DFT results

We ran ωB97X-D3(BJ) on the vapor-phase conversion of RhCl(CO)2 into Rh(SiH3)2Cl(CO)2 via Si2H6 oxidative addition and found that its ΔSr(T = 298 K, P = 1 bar) is -173.4 J/(mol K) and its vibrational zero-point term in ΔrH is 7.7 kJ mol⁻¹. When a Si dangling bond (backed by two Si and one O) with added H near the interface of La-doped HfO2/SiO2 on Si(001) (0.5 Å into the Si from interface 1, the upper (001) face of Si against SiO2) is calculated with HSE (remark: one site in one model; a lower structure may be missing; this method missed its lab check), the energy gained on binding H from an interstitial site 6.5 Å deep in the Si (positive if bound), with EF at the Si valence-band maximum is 1.99 eV, the Eb (relative to H_i at 6.5 Å depth in Si, EF = EV + Eg/2 of Si, positive if bound) is 2.77 eV and the Eb (relative to H_i at 6.5 Å depth in Si, EF = EC of Si, positive if bound) is 2.59 eV. We ran rev-vdW-DF2//r2SCAN+rVV10 on the reaction H2O(g) → OH* + H* (dissociative adsorption; OH goes to the In atom and H to the P atom) at the two atoms of one dimer (bare In and bare P) on clean mixed-dimer InP(001)-(2×4) surface (2.77 nm² cell) (remark: r2SCAN+rVV10 missed its lab check on barriers) and found that its activation barrier relative to the adsorbed state is 0.88 eV, its relative energy of the transition state (zero = separated reactants) is 0.38 eV and its reverse activation energy is 0.72 eV. We ran rev-vdW-DF2 on the reaction Ta(N(CH3)2)* → Ta* + N(CH3)2* on N-terminated ε-TaN(10-11) and found that its Ta-N bond length in the transition state (breaking bond) is 3.00 Å, its magnitude of the imaginary vibrational wavenumber at the saddle point, slab kept rigid is 102 cm^-1, its net atomic Bader charges summed over the adsorbate in the transition state is 0.42 e and its zero-point energy correction to the forward activation energy is -0.01 eV. We ran a collision-limit estimate on PBE0-D3(BJ) on the gas-phase reaction ZnCl(OSiH3) → Zn(OSiH3) + Cl (remark: not checked against measurements) and found that its log10 of an upper bound on the high-pressure rate constant in s⁻¹ at 200 °C is -30.4, its log10 of an upper bound on the high-pressure rate constant in s⁻¹ at 300 °C is -22.2 and its log10 of an upper bound on the high-pressure rate constant in s⁻¹ at 400 °C is -16.4. We ran scalar-relativistic LDA on an isolated pair of neutral Mg and Al atoms (lowest electronic state found, relative to the separate atoms) (remark: not checked against measurements) and found that its interaction energy ΔE_int at 2.4 Å is -0.384 eV and its interaction energy ΔE_int at 2.6 Å is -0.656 eV. When atomic H adsorbed on bare Cu(110) (coverage 0.93 per nm²) is calculated with r2SCAN+rVV10, the surface deformation energy is 0.04 eV, the interaction energy of the deformed adsorbate and surface is -2.69 eV, the adsorption energy contribution from nonlocal vdW correlation is -0.03 eV, the ΔE_ZPE on adsorption is 0.17 eV and the highest harmonic ν̃ of the adsorbate is 1286 cm^-1. We ran rev-vdW-DF2 on the reaction CH2CCHCH* → CH2CCHC* + H* on Rh(111) (remark: this method missed its lab check) and found that its activation barrier relative to the adsorbed reactant is 0.51 eV. We ran RPBE ΔSCF on r2SCAN+rVV10 geometries on a surface Ir atom (bonded to H and 9 Ir; 1.2 Å below the adsorbate-free surface's top heavy atom) beside intact adsorbed SiH(NMe2)3 on Ir(111), with a quarter layer of O in fcc hollows (2×2) (coverage 0.98 per nm²) (remark: its lab check passed, but had no case like this; at best metastable, as a reacted form is lower) and found that its Ir 4f7/2 binding energy (referenced to the Fermi level, calibrated to one measured line) is 60.39 eV and its Ir 4f7/2 relative binding energy (substrate line set to zero) is -0.41 eV. We ran PBE0-D3(BJ)//ωB97X-D3(BJ) on the reaction SnH3(CH=CH2)(g) + e⁻ → SnH3⁻(g) + C2H3(g) (remark: not checked against measurements) and found that its thermochemical reaction threshold ΔE(0 K) is 1.29 eV. We ran r2SCAN ΔSCF on an O atom (neighbours Ga at 1.85 Å (which has 4 O), Ga at 1.92 Å (5 O), Ga at 1.98 Å (5 O)) in a-InGaO (In:Ga = 1:5) (defect-free, quenched sample 1) (remark: not checked against measurements; a learned potential made the glass) and found that its ΔEB(O 1s) with respect to the pristine-film O average is -0.24 eV. We ran HISS on interstitial H at the interface between SiO2 and Si0.75Ge0.25(001) strained to the Si lattice (3.9 Å into the Si0.75Ge0.25 from interface 2, bonded to 2 Si at charge +1, bonded to 1 Si at charge -1, Fermi level at the VBM of Si0.75Ge0.25, against H2 molecules) (remark: one site in one model; not checked against measurements) and found that its formation energy for a defect charge of +1 is 0.86 eV, its formation energy for a defect charge of 0 is 1.67 eV and its formation energy for a defect charge of -1 is 2.34 eV. We ran HSE06 on r2SCAN geometries on an O atom (bonded to 2 Ga and 2 Zn; to 2 Ga and 1 Zn without the defect; 2.44 Å from the defect) at an O vacancy holding two H (charge 0; as two H on metals; the missing O was bonded to 2 Ga and 1 Zn; nearest metals Ga at 1.8 Å, Zn at 1.9 Å, Ga at 2.2 Å, Zn at 3.2 Å and Ga at 3.2 Å) in a-GaZnO (Ga:Zn = 1:1) (remark: such values missed their lab check; a learned potential made the glass) and found that its electric quadrupole coupling constant C_Q of the O-17 nucleus is 2.18 MHz. We ran r2SCAN-D4//ωB97X-D3(BJ) on the gas-phase dissociative ionization e⁻ + BH3(PMe3) → BH3⁺ + PMe3 + 2 e⁻ (remark: not checked against measurements) and found that its thermochemical reaction threshold ΔE(0 K) is 13.56 eV. When MoSi2 (molybdenum disilicide) (#139) (C11b structure, in uniaxial strain normal to (110), lateral lattice held) is calculated with r²SCAN, the relative change in volume ΔV/V0 under 1.2% tensile strain is 1.2 %, the relative change in volume ΔV/V0 under 3% tensile strain is 3.0 %, the relative change in volume ΔV/V0 under 6% tensile strain is 6.0 % and the relative change in volume ΔV/V0 under 9% tensile strain is 9.0 %. We ran r2SCAN+rVV10 on the Ruddlesden-Popper form of Sr5Ti4O13 ((001) film at -1% biaxial strain, space group Ccce) (remark: not checked against measurements) and found that its effective co-ordination number of titanium is 6, its max. Ti displacement from ideal site is 0.05 Å and its max. O displacement from ideal site is 0.19 Å. We ran r2SCAN molecular dynamics on one impact of a neutral 6.8 eV Xe atom on bare Pt(111) slab (incident at 45° from the normal, on a line that passes 1.37 Å from Pt at the top and 0.74 Å from Pt at the top, slab at 0 K, depths below the host's highest atom, negative above it) (remark: one trajectory, not a mean) and found that its projectile depth in the 113.1 fs snapshot is -2.03 Å, its projectile depth in the 136.5 fs snapshot is -2.03 Å, its projectile depth in the 191 fs snapshot is -2.55 Å, its projectile depth in the 243.1 fs snapshot is -3.18 Å, its projectile depth in the 295.3 fs snapshot is -3.81 Å and its projectile depth in the 347.7 fs snapshot is -4.44 Å. When a Zn atom (neighbours O at 1.93, 1.99, 2.00 and 2.04 Å; H at 1.82 Å; nearest metal Zn at 2.86 Å; 1.82 Å from the defect) at interstitial H (charge 0; as H on metal; nearest metals Zn at 1.7 Å, Zn at 1.8 Å, Zn at 2.1 Å, Zn at 3.0 Å and Zn at 3.1 Å) in a-InZnO (In:Zn = 1:5) is calculated with r²SCAN (remark: a learned potential made the glass; the structure isn't a minimum in HSE06; this form is never the stable one in HSE06), the s-orbital spin population in the atom's PAW sphere is -0.010 electrons, the l = 1 projected spin population in the atom's PAW augmentation sphere is -0.006 electrons and the spin-up minus spin-down d occupation in the atom's PAW sphere is 0.073 electrons. We ran rev-vdW-DF2 on CoOCp adsorbed on Co(0001) and found that its shortest bond from adsorbate Co to surface Co is 2.39 Å, its shortest O-Co distance (adsorbate O, surface Co) is 1.90 Å, its largest Co-C bond length inside the adsorbate is 2.07 Å, its C–C bond length in the adsorbate is 1.43 Å and its Co–O bond distance in the adsorbate is 1.82 Å. When SiCl4 on bare La2O3(0001) in its hexagonal polymorph (coverage 0.83 per nm², reacted: split into SiCl3 (on La and O) and Cl (on La), 1 Si-Cl bond opened) is calculated with RPBE-D3//r2SCAN+rVV10 (remark: not checked against measurements; other products may be lower), the adsorption energy of the reacted state relative to the gas-phase molecule (negative if exothermic) is -2.17 eV. When a (0001) slab in vacuum with 6 cation layers cleaved from bulk wurtzite ZnO (space group P6_3mc) (2×2 cell, with 2 × (NH2⁻ added on the positive face and H⁺ added on the negative face) per 36 Å² cell) is calculated with r2SCAN on r2SCAN+rVV10 geometries (remark: not checked against measurements; sensitive to the arrangement of H), the vacuum level of the positively polarized surface relative to the negatively polarized surface is -0.19 eV. When BaCdGe (P63/mmc) (r2SCAN structure) is calculated with r2SCAN + Boltzmann transport with a constant relaxation time (remark: this method missed its lab check on Hall coefficients for a constant mean free path; its Fermi surface is small, so slight doping could change this greatly; the mean Hall coefficient's sign depends on the scattering that is assumed; so anisotropic that a polycrystal's value can lie far from the mean), the ordinary RH (B ∥ a, B → 0, 295 K) is 142 ×10⁻¹⁰ m³/C, the ordinary Hall coefficient R0 in the low-field limit (T = 295 K, H ∥ c, negative for electrons) is 673 ×10⁻¹⁰ m³/C and the directional mean of the ordinary Hall coefficient for ωcτ ≪ 1 at 295 K (RH < 0 for electrons) is 319 ×10⁻¹⁰ m³/C. We ran RPBE on a single Al adatom at an A-type step on Al(111) with Ge in every other edge site (remark: the same calculation in r2SCAN+rVV10 missed its lab check on barriers; the adatom is metastable, as it's lower once it enters or rearranges the surface; the added element's arrangement is assumed) and found that its energy barrier for adatom hops across the upper terrace is 0.043 eV, its hopping activation energy along the base of the step is 0.362 eV, its interlayer hopping barrier Ea, upper step edge → lower terrace is 0.381 eV, its additional step-edge barrier for hopping down, taken as descent saddle energy minus terrace saddle energy is 0.338 eV, its Ea for step descent by exchange (initial state at the upper step edge) is 0.125 eV and its ES barrier for descent by exchange, E_saddle(step) − E_saddle(terrace) is 0.082 eV. When InP:S (F-43m, [S] = 1.2×10²¹ cm⁻³, 6.25% of the P sublattice) (periodic array of neutral dopants, at the undoped r2SCAN+rVV10 lattice, no spin-orbit coupling) is calculated with r²SCAN (remark: the same calculation in HSE06 missed its lab check), the Burstein–Moss shift of the undoped host at the same electron concentration in the rigid-band approximation is 1.125 eV, the electron effective mass from the plasma frequency (undoped host, rigid bands, same n) is 0.301 m₀ and the unscreened plasmon energy of the undoped host at matched electron density in the rigid-band approximation (RBA) is 2.37 eV. When Sn5Ba (#191) (r2SCAN structure) is calculated with HSE, the ballistic conductance per unit area across the (0001) plane is 0.283 ×10¹⁵ S/m², the ballistic conductance per unit area across the (10-10) plane is 0.672 ×10¹⁵ S/m², the ballistic conductance per unit area across the (11-20) plane is 0.683 ×10¹⁵ S/m² and the ballistic conductance per unit area across the (10-11) plane is 0.598 ×10¹⁵ S/m². When an F atom (in F5Mo; bonded to Mo; accepting an H bond from O; one of 4 alike) of the adsorbed product of the step O-H* + MoF6 → O-MoF5* + HF on hydroxyl-covered (0001) face of alpha-Al2O3 bearing 15.3 bridged OH groups per square nanometre (coverage 0.73 per nm²) is calculated with r2SCAN on r2SCAN+rVV10 geometries (remark: the product may have lower forms), the net Bader charge of the fluorine atom in the ground state is -0.62 e and the difference between the highest and lowest initial-state F 1s shifts of like atoms is 0.28 eV. We ran rev-vdW-DF2 on AlH(CH3)Cl(ads) → AlH(CH3)(ads) + Cl(ads) on Al-terminated RuAl(100) (remark: this method puts whole depositions too far uphill) and found that its reaction energy with each species adsorbed separately is 0.58 eV. We ran r²SCAN on an O atom (bonded to 1 In, 1 Ga and 1 Zn; 3.72 Å from the defect) at an O vacancy holding two H (charge +2; as one H on metal and a hydroxyl; the missing O was bonded to 1 In, 1 Ga and 2 Zn; nearest metals Ga at 1.9 Å, Zn at 2.1 Å, Zn at 2.5 Å, In at 2.6 Å and Ga at 3.5 Å) in amorphous InGaZnO4 (cooled at 3 K/ps) (remark: not checked against measurements; a learned potential made the glass; includes a lasting rearrangement of the glass; without the cell's charged background, about 0.2 eV higher per unit of positive charge; with the core hole its sign may differ) and found that its initial-state ΔBE(O 1s) vs. the O mean in the defect-free film is -0.15 eV and its initial-state oxygen 1s core-electron binding energy minus that of the same atom without the defect is 0.11 eV. When an N vacancy in the near-interface region of Si3N4 on polar-face GaN (3.9 Å into the GaN from interface 1, the Ga face, (0001), of GaN against Si3N4, total charge +2, reaction: H in the N vacancy → the vacancy + H on a nearby anion) is calculated with HSE (remark: one path at one site in one model; a higher saddle may be missing; not checked against measurements), the forward energy barrier is 2.27 eV. When O-deficient orthorhombic Pca2_1 Hf0.25Zr0.75O2 with uncompensated vacancies on 1.56% of the O sites (stress-free, one quasi-random Zr24Hf8O63 cell) is calculated with GGA-PBEsol (remark: not checked against measurements), the Hill average of the bulk modulus, KH is 207 GPa and the Hill-averaged shear modulus is 105 GPa. When the band of the umbrella of CH3 bonded to Ga (2 modes per cell) at the reacting site after the step O-H* + GaMe3 → O-GaMe2* + CH4 on OH-terminated α-cristobalite SiO2(101) with 4.9 single Si-OH groups per nm² (1.6 nm² cell) is calculated with GGA-PBEsol (remark: not checked against measurements; the product may have lower forms; rough, from few k-points), the IR intensity per cell summed over both in-plane directions is 14 km/mol. We ran PBEsol ΔSCF on r2SCAN+rVV10 geometries on a surface Ti atom (bonded to 5 N, and to 2 C of the adsorbate; 0.1 Å below the adsorbate-free surface's top heavy atom) beside intact adsorbed benzaldehyde on clean TiN(100) (coverage 0.86 per nm²) (remark: its lab check passed, but had no case like this; its calibration, in a metal, may not carry over) and found that its Ti 2p3/2 binding energy (referenced to the Fermi level, calibrated to one measured line) is 454.89 eV.